Computed values

WC run on Mg6S5Se in C2/m (remark: doubtful: it includes the strain energy of another functional's geometry) finished: formation energy = -1.47 eV/atom
DFT (LDA) run on ScBi2InO6 in R3 (remark: doubtful: it includes the strain energy of another functional's geometry) finished: formation energy = -2.04 eV/atom
r2SCAN+D3(BJ)-ATM run on ordered In0.5Ga0.5Se0.75Te0.25 in Pm finished: formation energy = -0.58 eV/atom
vdW-DF-cx run on LaYCu2Hf4N8 in Amm2 (remark: doubtful: it includes the strain energy of another functional's geometry) finished: formation energy = -1.70 eV/atom
BEEF-vdW run on Ca2Cu in Pnma (remark: doubtful: it includes the strain energy of another functional's geometry) finished: formation energy = -0.12 eV/atom
SevenNet-0 (machine-learned potential) run on Ba2Pb4HfO8 in I4/mmm finished: formation energy = -1.92 eV/atom
DFT-PBEsol run on SrPdMnGe2 in I-4m2 finished: formation energy = -0.52 eV/atom
optB88-vdW run on InAl5Te3Se3 in Cm (remark: doubtful: it includes the strain energy of another functional's geometry) finished: formation energy = -0.61 eV/atom
DFT-PBEsol run on GaSi2P in I-42d finished: formation energy = -0.04 eV/atom
DFT-PBEsol run on AmOCl in P4/nmm finished: formation energy = -2.76 eV/atom [experiment: formation enthalpy = -949.8 kJ/mol (298.15 K, critically assessed value from equilibrium constants, gas-solid equilibrium)]
LAK run on Ni6TiSi3Ge in Amm2 (remark: doubtful: it includes the strain energy of another functional's geometry) finished: formation energy = -0.41 eV/atom
r2SCAN+SOC run on MgPtIn in I4mm (remark: doubtful: it includes the strain energy of another functional's geometry) finished: formation energy = -0.56 eV/atom
PET-OMat-S (machine-learned potential) run on Hf4Zr2FeAs2 in Amm2 finished: formation energy = -0.61 eV/atom
AM05 run on SrPtZn in P63/mmc finished: formation energy = -0.58 eV/atom
DFT-PBEsol run on Y6PtZn5 in Cmmm finished: formation energy = -0.51 eV/atom
rev-vdW-DF2 run on 1T-SnSSe, freestanding sheet, 1 ML finished: formation energy = -0.34 eV/atom
DFT (LDA) run on AgCd2AlO4 in I-42m (remark: doubtful: it includes the strain energy of another functional's geometry) finished: formation energy = -1.55 eV/atom
DFT (r2SCAN) run on Zr3Ni in Cmcm finished: formation energy = -0.24 eV/atom
WC run on Y3Au3Ag3In2Ga in Imm2 (remark: doubtful: it includes the strain energy of another functional's geometry) finished: formation energy = -0.58 eV/atom
DFT-PBEsol run on HfTiRu in Cmcm finished: formation energy = -0.46 eV/atom
DFT-PBEsol run on Na2ZnPH in P21/m finished: formation energy = -0.32 eV/atom
DFT-PBEsol run on Al2Ga2N3P in Pm finished: formation energy = -0.71 eV/atom
vdW-DF-cx run on LuHCl in R-3m, freestanding sheet, 1 ML finished: formation energy = -1.54 eV/atom
PBEsol+D3(BJ) run on Pb2CGe in R3m (remark: doubtful: it includes the strain energy of another functional's geometry) finished: formation energy = 1.06 eV/atom